| compound | symmetry | system | functional | remark | result |
|---|---|---|---|---|---|
| SrSiO3 | P-1 | interstitial N | DFT (r2SCAN) | with the framework broken | binding energy of one added N atom -4.14 eV |
| HgCdTe2 | R3m | interstitial N | r2SCAN+rVV10 | - | binding energy of one added N atom -3.56 eV; volume that one added N atom takes up 16.6 Å³; change of the cell's net moment with one N atom added 1.07 μB |
| In2Se2S | I41md | interstitial N | r2SCAN+rVV10 | - | binding energy of one added N atom -2.24 eV; volume that one added N atom takes up -6.8 Å³; change of the cell's net moment with one N atom added 1 μB |
| SnInSb | P3m1 | interstitial N atom | r2SCAN+rVV10 | - | binding energy of one added N atom -0.82 eV; volume that one added N atom takes up 9.9 Å³; change of the cell's net moment with one N atom added 0.00 μB |
| GaBeIr$_2$ | Fm-3m | interstitial N atom | DFT (r2SCAN) | - | binding energy of one added N atom -2.42 eV; volume that one added N atom takes up 7.8 Å³; change of the cell's net moment with one N atom added 0.00 μB |
| Zr2GeN | P63/mmc | interstitial N | DFT (r2SCAN) | - | binding energy of one added N atom 0.82 eV; volume that one added N atom takes up 6.7 Å³; change of the cell's net moment with one N atom added 0.00 μB |
| Nb$_4$N$_5$ | I4/m | native N interstitial | DFT (r2SCAN) | - | binding energy of one added N atom -2.11 eV; volume that one added N atom takes up 3.7 Å³; change of the cell's net moment with one N atom added 0.00 μB |
| Ga$_3$Nb$_4$Ta | I4/mcm | interstitial N atom | DFT (r2SCAN) | - | binding energy of one added N atom 0.97 eV; volume that one added N atom takes up 10.6 Å³; change of the cell's net moment with one N atom added 0.00 μB |
| HfGe | Pnma | interstitial N atom | DFT (r2SCAN) | - | binding energy of one added N atom -0.29 eV; volume that one added N atom takes up 9.7 Å³; change of the cell's net moment with one N atom added 0.00 μB |
| Nb$_5$ZrC$_4$ | C2/m | interstitial N atom | DFT (r2SCAN) | - | binding energy of one added N atom 2.90 eV; volume that one added N atom takes up 0.8 Å³; change of the cell's net moment with one N atom added 0.00 μB |
| W$_5$Nb | Cmmm | interstitial N atom | DFT (r2SCAN) | sensitive to the k-mesh | binding energy of one added N atom 0.03 eV |
| IrTiO$_4$ | Cmmm | interstitial N atom | DFT (r2SCAN) | - | binding energy of one added N atom -3.71 eV; volume that one added N atom takes up 12.2 Å³; change of the cell's net moment with one N atom added 2.8 μB |
| Co$_9$Si$_4$B$_2$ | I-42m | interstitial N atom | DFT (r2SCAN) | - | binding energy of one added N atom -1.67 eV; volume that one added N atom takes up 8.8 Å³; change of the cell's net moment with one N atom added 1.3 μB |
| CaCu2Ga3 | P6/mmm | interstitial N | DFT (r2SCAN) | - | binding energy of one added N atom -0.93 eV; volume that one added N atom takes up 9.3 Å³; change of the cell's net moment with one N atom added 0.00 μB |
| Pd$_4$Ge | P-1 | interstitial N atom | DFT (PBEsol) | - | binding energy of one added N atom -1.94 eV; volume that one added N atom takes up 8.9 Å³; change of the cell's net moment with one N atom added 0.00 μB |